At the r2SCAN level, La₃Y (I4/mmm, tetragonal) shows a plasma frequency of 3.75 eV, a rms Fermi velocity of 3.47 ×10⁵ m/s, a resistivity times mean free path of 12.9 ×10⁻¹⁶ Ω m², a lowest plasma frequency of 3.73 eV, a highest plasma frequency of 3.76 eV and a resistivity times mean free path along best axis of 12.5 ×10⁻¹⁶ Ω m².
According to r2SCAN, Y₄Ge₃S₁₂ (R3c, rhombohedral) has a hole mass (in the ab plane) of 1.6 m_e and a hole mass (along c) of 2.4 m_e.
According to r2SCAN, Zr₂Pd₂GaSb (I-42d, tetragonal) has a shear modulus of 57.9 GPa, a Young's modulus of 151 GPa, a Poisson ratio of 0.31, a density of 7.94 g/cm³, a hydrostatic bulk modulus of 130 GPa and a universal anisotropy index of 0.21.
According to r2SCAN, Sc₄Cu₃Ag (P4/mmm, tetragonal) has a permittivity at 633 nm (ε1) of -3.2 and a permittivity at 633 nm (ε2) of 7.1.